First-principles data

According to LDA on r2SCAN+rVV10 geometries, a freestanding HfO2 membrane with (001) faces and 6 cation layers, derived from the monoclinic P21/c polymorph (2×1 in-plane supercell, bare slab, 2 Lu replacing Hf plus 1 O vacancy in a 53 Å² cell, dopants in the topmost cation layer) (remark: the same calculation in r2SCAN+rVV10 missed its lab check) has a segregation energy of lutetium relative to the middle of the film, negative if favourable of -1.031 eV per Lu.